Within HSE06, a Si-on-Hf substitution (Si_Hf) in m-HfO2 (charge state +1, total spin 1/2, approximate point group C1) is found to have a total hafnium spin population of -0.02 electrons, a total oxygen spin population of 1.03 electrons and a total silicon spin population of -0.01 electrons.
Within scalar-relativistic r2SCAN, the sodium–palladium neutral-atom pair in isolation (most stable electronic state found, E = 0 for the dissociated atoms) (remark: not checked against measurements) is found to have an interaction energy ΔE_int at 1.1 Å of 53.44 eV, an interaction energy ΔE_int at 1.2 Å of 33.53 eV, an interaction energy ΔE_int at 1.3 Å of 20.89 eV, an interaction energy ΔE_int at 1.4 Å of 12.97 eV, an interaction energy ΔE_int at 1.5 Å of 7.989 eV and an interaction energy ΔE_int at 1.6 Å of 4.823 eV.
Tetrakis(ethylmethylamido)hafnium adsorbed on dehydrated amorphous SiO2 with 1.4 free OH groups per nm² and strained, exposed Si atoms (1.45 nm² supercell) was studied in transition-state theory on optB88-vdW//r2SCAN+rVV10 (remark: not checked against measurements; one patch of a glass that a learned potential made; the slab has a lower form), where its E_a(molecular desorption, 250 °C) in the Arrhenius rate law equals 3.51 eV, its decadic logarithm of the molecular desorption rate constant in s⁻¹ at 150 °C equals -17.8, its decadic logarithm of the molecular desorption rate constant in s⁻¹ at 250 °C equals -9.8, its decadic logarithm of the molecular desorption rate constant in s⁻¹ at 350 °C equals -4.4 and its decadic logarithm of the molecular desorption rate constant in s⁻¹ at 450 °C equals -0.5.
the nitrogen–krypton neutral-atom pair in isolation (most stable electronic state found, E = 0 for the dissociated atoms) was studied in scalar-relativistic PBE0 (remark: not checked against measurements), where its interaction energy ΔE_int at 0.4 Å equals 1027.2 eV, its interaction energy ΔE_int at 0.45 Å equals 742.6 eV, its interaction energy ΔE_int at 0.5 Å equals 550.8 eV, its interaction energy ΔE_int at 0.6 Å equals 323.8 eV, its interaction energy ΔE_int at 0.7 Å equals 199.8 eV and its interaction energy ΔE_int at 0.8 Å equals 122.6 eV.